Computed values

the gas-phase protolysis NbH3Cp2 + HCl → NbH2Cp2Cl + H2
functional: ωB97X-D3(BJ)
distance between the Nb and H atoms of the reacting bond in the first reactant: 1.74 angstrom
MBO(Nb–H) for the reacting bond in the first reactant: 0.85
Hirshfeld stockholder charge of the first reactant's niobium atom: 0.41 e
H–Cl bond length (reacting bond, second reactant): 1.28 angstrom
Mayer bond order of the reacting H-Cl bond in the second reactant: 0.99